With HSE06 hybrid DFT, we obtain for ordered Ge₀.₁₈₇₅Si₀.₈₁₂₅ (R3m) a calculated minimum vertical band gap of 1.955 eV.